First-principles data

crystal  space group  case  functional  remark  result
alpha-Al2O3  R-3c  Au on Al's site, charge +2, no free-carrier scattering, 1e20 defects/cm³  HSE06 (partly with r²SCAN force constants) + T-matrix and Boltzmann transport  the same calculation in r2SCAN missed its lab check on dopants that give free carriers; the defect's scattering is probably a little low; may not be converged in the phonon mesh  lattice thermal conductivity perpendicular to the c axis at room temperature 23.5 W m-1 K-1; lattice contribution to the thermal conductivity in the c direction at room temperature 24.5 W m-1 K-1
AlAs  -  Sb-on-Al substitution, charge +2, no free-carrier scattering, 1e20 defects/cm³  r²SCAN + T-matrix and Boltzmann transport  this method missed its lab check on dopants that give free carriers  κ_L (300 K, defect mass perturbation only) 41.0 W m-1 K-1